First-principles data

Task: estimate the PBE+D3(BJ) result for Be<sub>4</sub>I<sub>5</sub>Br<sub>3</sub> [P1, No. 1] (at 0.5 gigapascals) (remark: doubtful).
Answer: conduction-band effective mass 0.90 m_e

Q: What does PW91 give for ScAlN2 [Cm] (+3% uniaxial strain along [001])?
A: The conduction-band effective mass is 1.43 m_e.

Task: estimate the DFT-PBEsol result for Sc5GaN6 [P-6m2].
Answer: conduction-band effective mass 0.51 m_e

Q: What does DFT-PBEsol give for CdZnSnGeO<sub>6</sub> [R3, No. 146] (sheared by +3.6% between the [0001] and [1-100] axes)?
A: The conduction-band effective mass is 0.19 m_e.